Calculated properties

## gaseous GaCl3(OH2), name: aquatrichlorogallium
ωB97X-D3(BJ) results
largest Cl-Ga-O angle: 105 degrees